First-principles data

GdTl [P4/mmm], (211) surface by DFT-r2SCAN => surface energy 0.94 J/m2
Cu2SiTe3 (001) [Cc] by r2SCAN+rVV10 (remark: may be polar) => surface energy 0.52 J/m2
Nb3Si (100) [I-4] by DFT-r2SCAN => surface energy 2.48 J/m2
Ce2Co15Ga2 (01-12) [R-3m] by DFT-r2SCAN => surface energy 1.97 J/m2